At the r2SCAN+rVV10 level, Re on W's site beside an adatom of H in free-standing monolayer 2H-WSe2 (remark: the same atoms are lower as another defect; not checked against measurements) shows a formation energy when neutral (from hcp Re, H2 gas and bcc W) of 2.56 eV.

At the r2SCAN+rVV10 level, vacancy–substitutional complex V_S–Zr_W in a freestanding 2H-WS2 sheet (remark: not checked against measurements) shows a formation energy when neutral (from hcp Zr, bcc W and α-S) of 2.25 eV.

At the rev-vdW-DF2 level, Cl substituting for S in free-standing monolayer 2H-MoS2 (remark: a lower bound, as the guest's own compounds aren't counted; not checked against measurements) shows a neutral-state formation energy, Mo-rich, relative to Cl2 gas for Cl of -0.20 eV and a neutral-state formation energy, S-rich, relative to Cl2 gas for Cl of 1.14 eV.

At the r2SCAN+rVV10 level, B-site In substitutional in a freestanding hexagonal BN sheet (remark: depends on the cell's size; not checked against measurements) shows an E_f^0 referenced to solid indium and α-boron of 6.74 eV.

According to r2SCAN+rVV10, Ti adsorbed on free-standing single-layer InSe (remark: not checked against measurements) has a formation energy of the neutral defect relative to hcp Ti of 1.84 eV.

According to HSE06 hybrid DFT, CO at an tellurium site in freestanding monolayer 2H-MoTe2 (remark: not checked against measurements) has a formation energy when neutral (from graphite, O2 gas and solid Te) of 0.58 eV.

At the rev-vdW-DF2 level, Zr on Mo's site beside a vacancy of Se in free-standing monolayer 2H-MoSe2 (remark: a lower bound, as the guest's own compounds aren't counted; not checked against measurements) shows an E_f(q = 0), Mo-rich, μ_Zr = μ(hcp Zr) of 0.99 eV and an E_f(q = 0), Se-rich, μ_Zr = μ(hcp Zr) of 0.07 eV.

At the HSE06 hybrid DFT level, Pd on Pt's site beside a vacancy of Se in free-standing monolayer 1T-PtSe2 (remark: a hybrid suits the metal reservoir poorly; a lower bound, as the guest's own compounds aren't counted; not checked against measurements) shows a neutral defect formation energy (Pt-rich, Pd from fcc Pd) of 1.61 eV and a neutral defect formation energy (Se-rich, Pd from fcc Pd) of 0.84 eV.